aluminum nitride in P6_3mc, periodically ordered alloy containing 1 C_N per 8 N lattice sites, wurtzite structure, neutral Al8N7C cell of symmetry Cm, in shear on (10-10) along [-12-10], other stresses relaxed
functional: DFT-r2SCAN
remark: the cell distorts with no load, and only one orientation of that was followed
net magnetic moment of the 16-atom cell under a shear strain of 0%: 1 μB
net magnetic moment of the 16-atom cell under a shear strain of 1.4%: 1 μB
net magnetic moment of the 16-atom cell under a shear strain of 3.5%: 1 μB
net magnetic moment of the 16-atom cell under a shear strain of 7%: 1 μB
net magnetic moment of the 16-atom cell under a shear strain of 10.5%: 1 μB
net magnetic moment of the 16-atom cell under a shear strain of 14%: 1 μB

nickel in Fm-3m, shear plane (110), shear direction [1-10], remaining stresses zero
functional: DFT-PBEsol
net magnetic moment of the 1-atom cell under a shear strain of 0%: 0.62 μB
net magnetic moment of the 1-atom cell under a shear strain of 1.4%: 0.62 μB
net magnetic moment of the 1-atom cell under a shear strain of 3.5%: 0.62 μB
net magnetic moment of the 1-atom cell under a shear strain of 7%: 0.62 μB
net magnetic moment of the 1-atom cell under a shear strain of 10.5%: 0.62 μB
net magnetic moment of the 1-atom cell under a shear strain of 14%: 0.62 μB

cobalt in P6_3/mmc, pulled along [2-1-10] under a steady isostatic pressure of 4 GPa, otherwise free to deform, stress and strain zeroed after pressurization
functional: DFT-PBEsol
μ_tot (per 2-atom cell, 0% tensile strain): 3.12 μB
μ_tot (per 2-atom cell, 1% tensile strain): 3.12 μB
μ_tot (per 2-atom cell, 2.5% tensile strain): 3.13 μB
μ_tot (per 2-atom cell, 5% tensile strain): 3.15 μB
μ_tot (per 2-atom cell, 6.2% tensile strain): 3.16 μB
μ_tot (per 2-atom cell, 7.5% tensile strain): 3.18 μB